Simulation summary

r²SCAN run on baddeleyite-type hafnium oxide, defect pair of a substitutional nitrogen impurity at the oxygen site and a substitutional titanium impurity at the hafnium site (NO–TiHf), +3 charge state, on the oxygen site with 3 hafnium neighbors between 2.04 and 2.14 Å finished: Bader charge on a single O atom at 1.5 Å from the defect centre = -0.84 e, Bader charge on a single O atom at 1.9 Å from the defect centre = -0.89 e, Bader charge on a single O atom at 2.2 Å from the defect centre = -1.32 e, Bader charge on a single O atom at 2.5 Å from the defect centre = -1.31 e, Bader charge on a single O atom at 2.9 Å from the defect centre = -1.28 e, Bader charge on a single Hf atom at 2.9 Å from the defect centre = 2.63 e
r²SCAN run on α-quartz SiO2 (P3221), Hf on Si's site next to a vacancy of O, charge +2 finished: Bader charge on a single O atom at 2.4 Å from the defect centre = -1.38 e, Bader charge of one O atom 2.7 Å from the defect center (lower value of the 2 types at that distance) = -1.60 e, net Bader charge of one oxygen atom located 2.7 Å from the center of the defect, for the higher-valued of 2 kinds of site there = -1.40 e, Bader charge on a single Si atom at 2.9 Å from the defect centre = 3.21 e, Bader charge on a single O atom at 2.9 Å from the defect centre = -1.60 e, Bader charge on a single O atom at 3.0 Å from the defect centre = -1.39 e
r²SCAN on r²SCAN+rVV10 geometries run on amorphous Al2O3 with 7.2 F per nm², O atom (bonded to C and Al, and to Al of the surface) of intact adsorbed AlMe2(OiPr), coverage 0.90 per nm² (remark: one small patch, and a learned potential made the glass; the surface is metastable, as it has a lower form; a bond of the surface opens) finished: Q_Bader of O (ground state) = -1.43 e, Q_Bader of O (final state, incl. core-hole charge) = -0.83 e, Bader electron gain ΔN of the adsorbate in response to core ionization (overestimates the transferred charge) = 0.11
r²SCAN on r²SCAN+rVV10 geometries run on (0001) face of hexagonal-phase La₂O₃ after hydroxylation, with OH at an areal density of 10.0 nm⁻², surface O atom (bonded to 2 La, and to Al of the adsorbate; accepting an H bond from O; 0.4 Å below the adsorbate-free surface's top heavy atom) beside the adsorbed product of the step O-H* + O-AlMe2* → (O)2AlMe* + CH4 (earlier: AlMe3 monomer binds at O-H and loses Me as CH4), areal coverage of 0.83 per square nanometer (remark: one of several forms of this termination; the surface is metastable, as it has a lower form; the product may have lower forms) finished: Q_Bader of O (ground state) = -1.51 e